Simulation summary

* gaseous ZrH4, name: zirconium tetrahydride: PBE0-D3(BJ)//ωB97X-D3(BJ) adiabatic electron affinity EA_ad 0.95 eV
* N diffusion along the Σ13 (431)[-111] symmetric tilt grain boundary in bcc Mo: DFT (r2SCAN) (remark: this method missed its lab check) sum of migration energy along [-111] and any defect formation energy 0.90 eV, sum of migration energy along [2-57] and any defect formation energy 1.25 eV, change in diffusion activation energy from bulk to boundary (direction of lowest activation energy) 0.11 eV, activation energy of the triple product sδD_gb minus that of bulk diffusion (easiest direction) -1.55 eV
* perovskite BaTiO3 with 4 Na for Ba and 4 Nb for Ti in 8 formula units, one quasi-random cell, stress-free, space group Cc, pseudocubic axes a ≤ b ≤ c: PBEsol on r2SCAN+rVV10 geometries (remark: not checked against measurements) mean Z*aa(Ti) 6.64 e, site-averaged b-axis Born effective charge of titanium 6.17 e, avg. Ti Born effective charge (BEC, cc component) 6.17 e, mean Z*aa(Nb) 8.22 e, site-averaged b-axis Born effective charge of niobium 7.83 e, avg. Nb Born effective charge (BEC, cc component) 7.83 e
* second transition state in the aqueous cleavage of the B-O bond of B(OH)2-OSi(OH)3 (a cluster model of borosilicate glass) by H3PO4, 6 further explicit waters, etchant at 1 mol/L, associative path; at this point: B-O breaks and H transfer: ωB97M-V/SMD//B3LYP-D4 Wiberg index of the scissile B–O bond to the leaving group 0.27, partial charge on the central B from IAO population analysis 0.90 e, q_IAO(leaving O) -0.84 e
* hydroxylated wurtzite ZnO(0001), with 5.6 bridging OH per nm², gain peak (mostly the O-H stretch of weakly hydrogen-bonded OH bonded to three Zn) in the infrared difference spectrum (after less before, reacting groups only, field normal to the surface, 20 cm-1 line width) of the step O-H* + MoO2Cl2 → O-MoO2Cl* + HCl, 1.1 nm² cell: r2SCAN+rVV10 (remark: such values missed their lab check in r2SCAN+rVV10; the slab has an unscreened polarization field; the product may have lower forms) harmonic frequency 3785 1/cm
* one phosphorus atom incorporated on the silicon sublattice of TiSi at 0.7 Å below the Si/Ti-terminated (210) face, cell axes ordered b < c < a: BEEF-vdW on rescaled rev-vdW-DF2 geometries (remark: the same calculation in rev-vdW-DF2 missed its lab check on pure metals) substitutional impurity formation energy (μ_P set by gaseous PH3 minus 3/2 H2, μ_Si by bulk solid Si) -0.87 eV, segregation energy relative to the equivalent site 5.0 Å below the surface (negative if this site is favored) -0.25 eV
* second intermediate of the SiF3–N(SiH3)2 cluster (modelling silicon nitride) during acid hydrolysis of its Si–N bond with H3O⁺ in water, 4 further explicit waters, etchant at 1 mol/L, associative path; at this point: adduct: ωB97M-V/SMD//B3LYP-D4 Wiberg index of the scissile Si–N bond to the leaving group 0.43, partial charge on the central Si from IAO population analysis 2.00 e, q_IAO(leaving N) -1.10 e, Wiberg bond order (WBO) of the new silicon–oxygen bond 0.71
* LaCl2(CO) + Cl⁻ channel of DEA to gaseous LaCl3(CO): B2GP-PLYP-D3(BJ)//ωB97X-D3(BJ) (remark: not checked against measurements) thermochemical threshold at 0 K 1.49 eV
* AlAs (F-43m), under a constant hydrostatic pressure of 4 GPa, in shear on (111) along [11-2], other stresses relaxed, stress and strain counted from the hydrostatic state: DFT (r2SCAN) (remark: on a k-mesh that may miss the band edges) calculated E_gap (shear strain = 0%) 1.73 eV, calculated E_gap (shear strain = 1.4%) 1.65 eV, calculated E_gap (shear strain = 3.5%) 1.52 eV, calculated E_gap (shear strain = 7%) 1.30 eV, calculated E_gap (shear strain = 10.5%) 1.09 eV, calculated E_gap (shear strain = 14%) 0.88 eV
* first saddle point along the Ti–O bond-breaking path for Ti(OH)2F-OTi(OH)3 (TiO2 cluster model) + HF + H3O⁺ in water, 3 further explicit waters, etchant at 1 mol/L, its parts already together, a path on which the metal first binds the new group; at this point: Ti-F forms and H transfer: B3LYP-D4/C-PCM Ti-O bond distance (bond to the leaving group) 1.843 Å, imaginary frequency (absolute value) 120 1/cm, Ti···F distance for the bond being formed 2.400 Å, angle of the bond being formed to the leaving-group bond 82 deg
* a shorted capacitor of polar (Pca21) Hf0.5Zr0.5O2 (001) between Ti-ended TiN(111) electrodes, 8 cation planes thick, ordered alloy, rock-salt TiN strained to fit the film, abrupt single-domain model, polarization counted from cubic fluorite, with Pt in place of the metal of the electrode's first plane at its top interface, polarized toward the top interface, at the interface that the polarization points away from: r2SCAN+rVV10 (remark: not checked against measurements; an electrode reconstructed) out-of-plane separation Δz between the film's outermost cations and the electrode's terminating plane 2.82 Å, buckling Δz of the first electrode plane 0.15 Å, electrode Bader charge (half nearest the interface) 7.10 e/nm², mean Bader charge on the outermost oxygen atoms of the film -1.40 e, maximum height of the film's O atoms above its outermost cation plane 1.73 Å
* PF2 on the mixed cobalt/silicon-terminated CoSi2 (110) surface: RPBE//rev-vdW-DF2 (remark: the same calculation in rev-vdW-DF2 missed its lab check) ΔE_form with HF, PH3 and H2 gases as the energy reference -0.90 eV
* NH2/NH-terminated β-Si3N4(10-10) (4.5 NH2/nm², 4.5 NH/nm²), etch step (*N)2SiF2 + HF(g) → (*N)SiF3 + *NH (HF breaking the Si-N back bond; once the site has reacted with 1 HF), in-plane cell area of 1.32 nm²: rev-vdW-DF2//r2SCAN+rVV10 (remark: not checked against measurements; other bonds change too) energy change on forming the product from the separated reactants at the most favourable site identified -1.06 eV
* F-43m BP containing 6.7×10²⁰ cm⁻³ of Si_B defects (1.56% of B sites), regularly spaced neutral dopants, constrained to the pristine r2SCAN cell, no SO coupling: LAK on r2SCAN geometries (remark: not checked against measurements) n/ND 1
* individual tantalum adatom on the surface of monolayer 1T-HfS2: rev-vdW-DF2 (remark: the same calculation in r2SCAN+rVV10 missed its lab check on barriers) minimum activation energy for surface diffusion by hopping 0.963 eV
* amorphous CaMgSi2O6 network, reaction Ca-O + NH3 → Ca-NH2 + H-O of one molecule with one Ca-O bond, one representative bond (d = 2.36 Å), attacked Ca with 6 O neighbours, leaving O with 1 Si, 1 Mg and 1 Ca neighbours at 104° and 129° to the bond: r2SCAN+rVV10 (remark: barely checked against measurements; a learned potential made the glass; other bonds change too; probably about 0.2 eV too low, to judge by coupled cluster on molecules; the search is unsure in glasses with a metal; the attacked bond doesn't fully break) TS energy (relative to the isolated molecule and bare glass) 1.92 eV